Simulation summary

Formula, System, Theory, Isotropic hyperfine interaction with the oxygen-17 nucleus [MHz], ¹⁷O anisotropic hfi parameter (A∥ − a)/2 [MHz], Electric quadrupole interaction constant eQV_zz/h of O-17 [MHz], N↑ − N↓ in the atom's Voronoi cell [electrons]
m-zirconium(IV) oxide, "nearest-neighbor Hf_Zr–F_O pair, charge 0, spin 1/2, on the O site with 3 Zr at a mean 2.09 Å, about C1 symmetry, nucleus: O with 4 Zr at 2.14 to 2.28 Å, 2.21 Å from the atom with the most spin", PBEsol on HSE06 geometries, 2.04, -4.94, -0.50, 0.060
bixbyite yttrium sesquioxide, "Ni_Y defect, charge -1, spin 1, on the Y site with 6 O at a mean 2.28 Å, about S6 symmetry, nucleus: O with 3 Y at 2.22 to 2.29 Å and 1 Ni at 2.24 Å, 2.24 Å from the atom with the most spin, mean of 6 alike", DD-PBE0 on HSE06 geometries, -13.1, -3.60, -2.37, 0.033